Q: What does r2SCAN+rVV10 give for an unsupported (100) nanosheet comprising 2 cationic layers of c-HfO₂ (Fm-3m) (bare surfaces, constrained to its original symmetry) (remark: not checked against measurements; keeps its phase only while its symmetry is held)?
A: The surface energy per unit area (mean of both faces) is 3.3 J/m², the total energy relative to the bulk m-phase (P21/c) is 2838.0 meV per cation, the ΔE above the lowest-energy configuration found for the same film is 1426 meV per cation and the absolute vacuum-level difference between the two surfaces is 0.00 eV.